Formula  Symmetry  Method  min. optical phonon freq. at Γ (imag. as negative) [1/cm]
PbSn4GeS2Te4  Cm  PET-OMat-S (machine-learned potential)  33.70
Cu2AuAgSr2Si4  C222  DFT (PBEsol)  59.49
CeOsSi3  I4mm  optPBE-vdW  103.3
molybdenum tantalum carbide MoTaC2  P6_3/mmc  PET-OMat-S (machine-learned potential)  84.10